Calculated properties

[r2SCAN meta-GGA] rubidium scandium chromium sulfide Rb₃Sc₂CrS₆ (C2/m, No. 12): electron effective mass at 15° from [10−1] = 2.2 m0, m_e* along b = 3.2 m0, electron effective mass at 4° from [101] = 8.9 m0
[r2SCAN+rVV10] cesium silver palladium chloride Cs₂AgPdCl₅ (P4/mmm, No. 123): m_n* parallel to the (001) plane = 0.49 m0, electron effective mass along c = 0.53 m0
[r2SCAN meta-GGA] rubidium neptunium plutonium oxide Rb₄NpPu₃O₁₂ (Immm, No. 71): electron effective mass along c = 3.2 m0, effective electron mass in the a direction = 5.8 m0
[r2SCAN+rVV10] C₉H₁₂OS₅ (P-1, No. 2): electron effective mass at 14° from [110] = 1.9 m0, electron effective mass at 8° from [1−1−1] = 4.3 m0, electron effective mass at 8° from [101] = 9.5 m0
[r2SCAN+rVV10] cesium selenide Cs₂Se (Fdd2, No. 43): electron effective mass along c = 0.32 m0, m_e* along b = 0.32 m0, effective electron mass in the a direction = 0.34 m0
[r2SCAN meta-GGA] lithium manganese neptunium oxide LiMnNpO₆ (P4₂nm, No. 102): m_n* parallel to the (001) plane = 38 m0
[r2SCAN+U] copper magnesium manganese oxide CuMgMn₃O₈ (C2/m, No. 12): m_e* along b = 1.5 m0, conduction-band effective mass at 10° from the c axis = 4.3 m0, electron effective mass m* along a direction tilted 10° from the reciprocal axis a* = 11 m0
[r2SCAN+rVV10] K₂NbBr₄Cl₂ (C2/m, No. 12): electron m* at 19° relative to the a axis = 1.6 m0, m_e* along b = 2.4 m0, electron effective mass at 19° from the normal to the ab plane = 2.4 m0
[r2SCAN+rVV10] C₈H₂₀N₂O₄ (P-1, No. 2): electron effective mass at 4° from the normal to the ac plane = 5.6 m0, m_e* along [101] = 39 m0
[r2SCAN+rVV10] P₂N₇H₁₂Br (P-1, No. 2): electron m* at 3° relative to the a axis = 0.46 m0, electron effective mass at 10° from [1−11] = 0.47 m0, electron effective mass at 21° from [011] = 0.51 m0
[r2SCAN meta-GGA] BaSr(O₂)₂ (C2/m, No. 12): electron m* at 7° relative to the a axis = 0.30 m0, electron effective mass at 7° from the normal to the ab plane = 1.6 m0, m_e* along b = 6.7 m0
[r2SCAN+rVV10] cadmium selenide CdSe (I4/m, No. 87): m_n* parallel to the (001) plane = 0.17 m0, electron effective mass along c = 0.16 m0; vs measured: CdSe (wurtzite, P63mc): electron mass 0.13 m_e (in the basal plane, exciton Zeeman spectra), electron mass 0.13 m_e (along c)
[r2SCAN+U] sodium iron palladium oxide Na₃FePd₂O₆ (P-1, No. 2): electron effective mass m* along a direction tilted 13° from the reciprocal axis a* = 3.0 m0, electron effective mass at 13° from [01−1] = 4.1 m0, electron effective mass at 14° from [011] = 8.2 m0
[r2SCAN meta-GGA] triclinic K₂Cr₂O₇: electron effective mass at 10° from [1−10] = 27 m0, electron effective mass at 15° from [110] = 39 m0
[r2SCAN+rVV10] HgNF (P2₁/c, No. 14): electron effective mass along c = 0.37 m0, m_e* along b = 0.73 m0, conduction-band effective mass along the bc-plane normal = 38 m0
[r2SCAN meta-GGA] TlPbAlF6 (Imma): electron effective mass along c = 0.55 m0, effective electron mass in the a direction = 1.0 m0, m_e* along b = 1.5 m0